Computed values

| Compound | Space group | System | Functional | Remark | Result |
|---|---|---|---|---|---|
| Mo₃TiSi₂C₆ | No. 156 | substitutional N on the C site (site 5 of 6), 1/24 substitution | HSE06 | doubtful: the cells may differ in a second way, such as a distortion that only some of them made, so their differences needn't come from the stated change | substitution energy E_sub -1.34 eV |
| In5GaP4Sb2 | Cm | Pb substituting for In (site 2 of 5), 1 in 15 | PBEsol | - | substitution energy E_sub 1.22 eV |
| Mo₃W₂V₃ | No. 71 | (010) face, 4.4 Å thick layer | HSE06 | - | theoretical energy band gap 0.00 eV |
| RuNb₂ | No. 164 | neutral Nb vacancy (next to 3 Nb and 5 Ru), 54-atom simulation cell | r2SCAN | - | N(E) within ~0.4 eV of E_F 0.578 states/eV per atom |